Computed values

According to DFT (PBE), tetragonal Al2GaMn2Ge in P4mm (+1.6% biaxial strain in (001), no Poisson relaxation) has an average nearest-neighbor distance ⟨dNN⟩ of 2.583 Å, a shortest bond length from Ga to its first coordination sphere of 2.583 Å and a maximum first-shell Ga–neighbour separation r_max of 2.783 Å.
According to DFT (PBE), cubic cesium calcium tribromide in Pm-3m (in the CsPbBr3 lattice) has an average nearest-neighbor distance ⟨dNN⟩ of 3.254 Å and an average distance from the Ca site to its 6 nearest neighbors of 3.005 Å.
At the DFT (PBEsol) level, orthorhombic InSc2YN4 in Pmmm (+3% biaxial strain in (100), no Poisson relaxation) shows an average nearest-neighbor distance ⟨dNN⟩ of 2.325 Å, a shortest bond length from N to its first coordination sphere of 2.309 Å and a maximum first-shell N–neighbour separation r_max of 2.406 Å.
At the DFT (LDA) level, tetragonal TiTaN2 in P4/mmm (+2.4% biaxial strain in (001), no Poisson relaxation) shows an average nearest-neighbor distance ⟨dNN⟩ of 2.134 Å, a shortest bond length from N to its first coordination sphere of 2.134 Å and a maximum first-shell N–neighbour separation r_max of 2.193 Å.
At the DFT (PBEsol) level, a sheet of PtS2 (+2% biaxial strain in its plane) shows an average nearest-neighbor distance ⟨dNN⟩ of 2.393 Å, an out-of-plane distance between the outermost atoms of 2.360 Å, a shortest bond length from Pt to its first coordination sphere of 2.393 Å and a maximum first-shell Pt–neighbour separation r_max of 2.393 Å.
At the DFT (PBEsol) level, an atomically thin sheet of Ga6Se5S shows an average nearest-neighbor distance ⟨dNN⟩ of 2.412 Å, an out-of-plane distance between the outermost atoms of 4.819 Å, a lattice parameter a of 6.427 Å and an average distance from the Ga site to its 4 nearest neighbors of 2.436 Å.
According to DFT (r2SCAN), trigonal AlGa3Sb4 in P3m1 (+1.5% [1-100]/[11-20] shear strain) has an average nearest-neighbor distance ⟨dNN⟩ of 2.653 Å, a shortest bond length from Al to its first coordination sphere of 2.657 Å and a maximum first-shell Al–neighbour separation r_max of 2.686 Å.
At the DFT (PBEsol) level, orthorhombic WNbGeSi3 in Amm2 (+3.6% biaxial strain in (100), no Poisson relaxation) shows an average nearest-neighbor distance ⟨dNN⟩ of 2.676 Å, a shortest bond length from Nb to its first coordination sphere of 2.669 Å and a maximum first-shell Nb–neighbour separation r_max of 2.804 Å.
At the DFT (PBEsol) level, cubic platinum monogermanide in F-43m (in the SnGe lattice) shows an average nearest-neighbor distance ⟨dNN⟩ of 2.647 Å and an average distance from the Pt site to its 4 nearest neighbors of 2.647 Å.
At the DFT (PBE) level, cubic titanium(IV) oxide in Fm-3m (in the HfO2 lattice) shows an average nearest-neighbor distance ⟨dNN⟩ of 2.196 Å and an average distance from the Ti site to its 8 nearest neighbors of 2.196 Å.
According to DFT (PBEsol), trigonal In2Ti4CO in P-3m1 (-1.5% biaxial strain in (0001), no Poisson relaxation) has an average nearest-neighbor distance ⟨dNN⟩ of 2.292 Å, a shortest bond length from O to its first coordination sphere of 2.089 Å and a maximum first-shell O–neighbour separation r_max of 2.089 Å.
According to PBE+D3(BJ), trigonal Sn3ZrSe8 in P-3m1 (+3% [1-100] uniaxial strain, lateral dimensions fixed) has an average nearest-neighbor distance ⟨dNN⟩ of 2.721 Å, a shortest bond length from Se to its first coordination sphere of 2.713 Å and a maximum first-shell Se–neighbour separation r_max of 2.778 Å.
At the DFT (PBE) level, orthorhombic AlIn2Sc2N5 in Imm2 (+2.25% [100]/[010] shear strain) shows an average nearest-neighbor distance ⟨dNN⟩ of 2.202 Å, a shortest bond length from In to its first coordination sphere of 2.263 Å and a maximum first-shell In–neighbour separation r_max of 2.370 Å.
According to DFT (PBEsol), MgZnO2 in P4/mmm (+1.5% biaxial strain in the (001) plane, other dimensions held) has an average nearest-neighbor distance ⟨dNN⟩ of 2.119 Å, a shortest bond length from Zn to its first coordination sphere of 2.119 Å and a maximum first-shell Zn–neighbour separation r_max of 2.156 Å.
According to DFT (PBEsol), monoclinic SnSi2O6 in C2 (in the TiSi2O6 lattice) has an average nearest-neighbor distance ⟨dNN⟩ of 1.659 Å and an average distance from the Sn site to its 4 nearest neighbors of 1.940 Å.
According to DFT (LDA), NbP in P63/mmc (on the lattice of VP) has an average nearest-neighbor distance ⟨dNN⟩ of 2.356 Å and an average distance from the Nb site to its 6 nearest neighbors of 2.356 Å.
According to DFT (LDA), monoclinic Al8ScEu in C2/m (-2.25% [010] uniaxial strain, lateral dimensions fixed) has an average nearest-neighbor distance ⟨dNN⟩ of 2.626 Å, a shortest bond length from Eu to its first coordination sphere of 3.196 Å and a maximum first-shell Eu–neighbour separation r_max of 3.603 Å.
At the DFT (PBEsol) level, rhombohedral ZrHfN2 in R-3m (-2.25% biaxial strain in (0001), no Poisson relaxation) shows an average nearest-neighbor distance ⟨dNN⟩ of 2.213 Å, a shortest bond length from N to its first coordination sphere of 2.197 Å and a maximum first-shell N–neighbour separation r_max of 2.260 Å.
According to DFT (LDA), rhombohedral FeMn3Si4 in R3 (+1.5% [0001]/[11-20] shear strain) has an average nearest-neighbor distance ⟨dNN⟩ of 2.244 Å, a shortest bond length from Mn to its first coordination sphere of 2.244 Å and a maximum first-shell Mn–neighbour separation r_max of 2.743 Å.
According to r2SCAN+D3(BJ), nevskite (bismuth monoselenide) in P-3m1 (+1% biaxial strain in (0001), no Poisson relaxation) has an average nearest-neighbor distance ⟨dNN⟩ of 2.935 Å, a shortest bond length from Se to its first coordination sphere of 2.870 Å and a maximum first-shell Se–neighbour separation r_max of 3.111 Å.
According to DFT (PBE), 2H-copper indium oxide (+3.6% [11-20]/[0001] shear strain) has an average nearest-neighbor distance ⟨dNN⟩ of 1.937 Å, a shortest bond length from In to its first coordination sphere of 2.209 Å and a maximum first-shell In–neighbour separation r_max of 2.218 Å.
At the DFT (r2SCAN) level, monoclinic ZnCd3MgTe5 in Cm (+2% biaxial strain in (001), no Poisson relaxation) shows an average nearest-neighbor distance ⟨dNN⟩ of 2.786 Å, a shortest bond length from Mg to its first coordination sphere of 2.822 Å and a maximum first-shell Mg–neighbour separation r_max of 2.836 Å.
At the DFT (PBEsol) level, orthorhombic MoW2O9 in Cmmm (+2.25% [010]/[100] shear strain) shows an average nearest-neighbor distance ⟨dNN⟩ of 1.899 Å, a shortest bond length from W to its first coordination sphere of 1.894 Å and a maximum first-shell W–neighbour separation r_max of 1.919 Å.
According to DFT (PBEsol), orthorhombic GaScB2N4 in Amm2 (+1% [010] uniaxial strain, lateral dimensions fixed) has an average nearest-neighbor distance ⟨dNN⟩ of 1.723 Å, a shortest bond length from B to its first coordination sphere of 1.595 Å and a maximum first-shell B–neighbour separation r_max of 1.721 Å.
According to DFT (PBEsol), tetragonal Sn4PbS5 in I4/mmm (in the PbSn4Se5 lattice) has an average nearest-neighbor distance ⟨dNN⟩ of 2.795 Å and an average distance from the S site to its 6 nearest neighbors of 2.989 Å.
According to DFT (r2SCAN), HgGa in Aem2 (on the lattice of InGa) has an average nearest-neighbor distance ⟨dNN⟩ of 2.685 Å and an average distance from the Hg site to its 7 nearest neighbors of 3.007 Å.
According to DFT (PBEsol), cubic BiFeCaSrO6 in F-43m (in the SrCaFeNbO6 lattice) has an average nearest-neighbor distance ⟨dNN⟩ of 2.014 Å and an average distance from the Bi site to its 6 nearest neighbors of 2.035 Å.
At the DFT (PBE) level, monoclinic Ti3ZrSi4 in Pm (+5.4% [100]/[010] shear strain) shows an average nearest-neighbor distance ⟨dNN⟩ of 2.482 Å, a shortest bond length from Zr to its first coordination sphere of 2.640 Å and a maximum first-shell Zr–neighbour separation r_max of 2.874 Å.
According to DFT (PBEsol), ilmenite (FeTiO3) (+2% [0001] uniaxial strain, lateral dimensions fixed) has an average nearest-neighbor distance ⟨dNN⟩ of 1.927 Å, a shortest bond length from O to its first coordination sphere of 1.898 Å and a maximum first-shell O–neighbour separation r_max of 2.137 Å.
At the PBE+D3(BJ) level, orthorhombic PbSrSbI in Pmm2 (in the SrPbAsI lattice) shows an average nearest-neighbor distance ⟨dNN⟩ of 3.004 Å and an average distance from the Sb site to its 4 nearest neighbors of 2.995 Å.
According to DFT (PBEsol), monoclinic WHfO5 in Pm (+4.5% biaxial strain in (100), no Poisson relaxation) has an average nearest-neighbor distance ⟨dNN⟩ of 1.933 Å, a shortest bond length from W to its first coordination sphere of 1.804 Å and a maximum first-shell W–neighbour separation r_max of 2.051 Å.
According to DFT (LDA), monoclinic Ga6InAlP2As6 in Cm (+2.25% [100]/[010] shear strain) has an average nearest-neighbor distance ⟨dNN⟩ of 2.400 Å, a shortest bond length from Al to its first coordination sphere of 2.389 Å and a maximum first-shell Al–neighbour separation r_max of 2.451 Å.